DFT results

Calculations on Ca(C2H3O2)(H2O)6⁺ (aq) (dodecahedral, singlet, ligand bound by 2 carboxyl O; ligand, in any protonation state: acetate) with B3LYP-D4/C-PCM with no outer waters yield a length of the O–H bond to the most positive H atom of 0.969 Å, a ZPE of 500.8 kJ mol⁻¹ and a coordination number of Ca of 8.
With r2SCAN+rVV10, we obtain for a C atom (in C8H10O2Ru; bonded to 3 C and Ru; one of 2 alike) of reacted tricarbonyl(2,3-dimethylbutadiene)ruthenium (split into C8H10O2Ru (on W) and CO (on W)) on pristine tungsten (110) substrate (coverage 0.88 × 10¹⁴ cm⁻²) (remark: other products may be lower) a minimum bond distance r_min(C–C) of 1.41 Å, a max. C-C bond distance of 1.50 Å, a carbon–ruthenium bond length of 2.22 Å and a height h above the top non-H atom of the adsorbate-free slab of 4.2 Å.
Calculations on W on Si's site in 3C-SiC [F-43m] (in its lowest form at each charge) with HSE06 (remark: not checked against measurements) yield a hydrostatic strain-induced shift in formation energy for charge state q = +2 at ΔV/V = -1.5%, with E_F at the valence band maximum of 123 meV, a hydrostatic strain-induced shift in formation energy for charge state q = +2 at ΔV/V = +1.5%, with E_F at the valence band maximum of -118 meV, an E_f(ε) − E_f(0) for charge state q = +2 with E_F at the VBM, biaxial strain ε = -2% in the (001) plane, most favorable orientation of 371 meV, an E_f(ε) − E_f(0) for charge state q = +2 with E_F at the VBM, biaxial strain ε = +2% in the (001) plane, most favorable orientation of 77 meV, a ΔE_form (-1% strain, uniaxial stress ∥ [110], q = +2, E_F at VBM, most stable orientation) of 191 meV and a ΔE_form (+1% strain, uniaxial stress ∥ [110], q = +2, E_F at VBM, most stable orientation) of 21 meV.
With ωB97M-V/SMD//B3LYP-D4 with no outer waters, we obtain for [B(C2O4)(OH)2]− in water (tetrahedral, singlet, ligand bound by 2 carboxyl O; ligand, in any protonation state: oxalate) a Wiberg bond order of the B–O(carboxyl) bond of 0.60 and a WBI(B–OH) of 0.88.
With RPBE//rev-vdW-DF2, we obtain for CH3Cl adsorbed on Al-terminated γ-TiAl(110) (remark: the same calculation in rev-vdW-DF2 missed its lab check) an adsorption energy E_ads (negative = bound) of 0.03 eV and a formation energy E_f with respect to gaseous CH4, HCl and H2 of 0.97 eV.
With HSE06 on r2SCAN geometries, we obtain for a Ga atom (neighbours O at 1.78, 1.81 and 1.87 Å; nearest metal Ga at 2.80 Å; 1.93 Å from the defect) at an O vacancy (charge +1; the missing O was bonded to 3 Ga; nearest metals Ga at 1.7 Å, Ga at 1.9 Å, Ga at 2.3 Å, In at 3.5 Å and Ga at 3.7 Å) in amorphous In-Ga oxide (In:Ga = 1:5) (remark: a learned potential made the glass; this form is never the stable one in HSE06) a spin-up minus spin-down s-electron count in the atomic PAW sphere of 0.033 electrons, a p contribution to the atom's net spin in its projector augmented-wave (PAW) sphere of 0.067 electrons and a local d spin magnetization in the PAW sphere of 0.019 electrons.
With HSE06 on r2SCAN+rVV10 geometries, we obtain for polar orthorhombic (Pca21) ZrO2 with Mg on 3.12% of the cation sites and compensating vacancies on 1.56% of the O sites ((001) film at -3% biaxial strain, one quasi-random Zr31MgO63 cell, lowest unconstrained path found for polarization reversal in 32 formula units) (remark: not checked against measurements; the path passes a structure below both polar states) a barrier height for polarization switching of 26.8 meV per formula unit.
With r2SCAN with HSE06 band edges, we obtain for the Ta interstitial (Ta_i) in zinc-blende GeSi [No. 216] (remark: a lower state may be missing; spin-orbit coupling matters here, and is left out; less sure for a partly filled d or f shell) a (+1/0) level relative to the valence band maximum of 0.51 eV, a donor ionization energy (+1/0) of 0.59 eV, an acceptor ionization energy (0/-1) of 0.94 eV and a (0/-1) level's depth below the conduction band minimum of 0.16 eV.
Calculations on the second transition state in the aqueous cleavage of the Si-O bond of Si(OSiH3)2(NH2)-OSiH3 (a cluster model of silicon oxynitride) by H3PO4 (3 further explicit waters, etchant at 1 mol/L, associative path; at this point: Si-O forms) with ωB97M-V/SMD//B3LYP-D4 yield a Si-O Wiberg bond order (bond to the leaving group) of 0.63, an IAO atomic charge at the Si centre of 1.84 e, an IAO charge q(O) of the leaving atom of -1.01 e and a Wiberg bond order of the Si–O bond being formed of 0.07.
With harmonic transition-state theory on r2SCAN+rVV10//rev-vdW-DF2, we obtain for Al(acac)* → Al* + acac* on the Ru(0001) surface (acac: acetylacetonate) (remark: the same calculation in rev-vdW-DF2 missed its lab check on barriers; DFT didn't follow the whole path) a lg(k_fwd/s⁻¹) at 200 °C of -1.3, a lg(k_fwd/s⁻¹) at 300 °C of 1.2, a lg(k_fwd/s⁻¹) at 400 °C of 3.0 and a common logarithm of the rate constant of the back reaction in s⁻¹ per site, at 300 °C and unit coverages of 9.2.
With HISS, we obtain for C on N's site in β-Si3N4 [P63/m] (on the N site with 3 Si neighbours at a mean 1.74 Å, net spin 1 μB at charge 0 and 0 μB at charge -1, in a metastable form at charge 0) (remark: such values missed their lab check) a relaxation energy in charge state 0, from the equilibrium geometry of charge state -1 of 0.85 eV, a Huang–Rhys factor in charge state 0, starting from the geometry of charge state -1 of 9.7, an effective harmonic phonon energy of the q = 0 potential energy curve in the 0/-1 configuration coordinate diagram of 79 meV, a relaxation energy in charge state -1, from the equilibrium geometry of charge state 0 of 0.86 eV, a Huang–Rhys factor in charge state -1, starting from the geometry of charge state 0 of 9.5 and an effective harmonic phonon energy of the q = -1 potential energy curve in the 0/-1 configuration coordinate diagram of 84 meV.
With LAK + a wind-force scattering model, we obtain for the jump of one host Ir atom into a neighboring Ir vacancy in IrSi [Pnma] (2.83 Å jump with fractional vector -0.5, 0, 0.09) (remark: the same calculation in r2SCAN missed its lab check; the crystal distorts easily, so it may depend on the cell; may depend on the cell's size; another atom leaves its site on the way; its sign is often wrong in transition metals) an electromigration wind-force coefficient K, Z*_wind × ρ, with j parallel to the jump vector (negative = force in the direction of electron flow) of -319 uOhm cm.
With LDA, we obtain for Hf0.5Zr0.5O2:Sm (12.5 cat%) in the monoclinic P21/c phase with compensating V_O on 3.12% of sites (cell and ions relaxed to zero stress, single Hf14Zr14Sm4O62 SQS cell) (remark: not checked against measurements) a min(a_pc, b_pc, c_pc) of 5.127 Å, a b_pc (a_pc ≤ b_pc ≤ c_pc) of 5.191 Å and a largest pseudocubic lattice parameter of 5.266 Å.
With r2SCAN, we obtain for Si at the Σ5 (310)[001] symmetric tilt grain boundary in fcc Ir (one solute atom per 0.94 nm²) (remark: this method missed its lab check) an impurity segregation energy from substitutional solution in bulk iridium, energetically most favourable site (negative if bound) of -0.91 eV.
With r2SCAN+SOC + Boltzmann transport with a constant relaxation time, we obtain for Sr3Ag2 [No. 148] (DFT-r2SCAN optimised crystal structure) (remark: the same calculation in r2SCAN missed its lab check on Hall coefficients for a constant mean free path) an ordinary low-field Hall coefficient R_H for B ∥ a at 295 K (negative for electrons) of -4.80 ×10⁻¹⁰ m³/C, an initial slope dρ_H/dB of the ordinary Hall resistivity at 295 K for B ∥ c (negative if electron-like) of -2.43 ×10⁻¹⁰ m³/C and an orientation-averaged normal Hall coefficient at 295 K (low field, negative for n-type conduction) of -4.01 ×10⁻¹⁰ m³/C.
With rev-vdW-DF2, we obtain for W in place of one Al atom 4.7 Å below the Al-terminated θ-CuAl2(001) surface a h_W above the clean-surface top atomic plane of -4.73 Å, an off-centre displacement of the tungsten atom of 0.29 Å, a shortest W–Al distance of 2.57 Å, a shortest W–Cu distance of 2.69 Å, a Bader charge on W of -0.93 e and a Δr_max (host atoms) of 0.22 Å.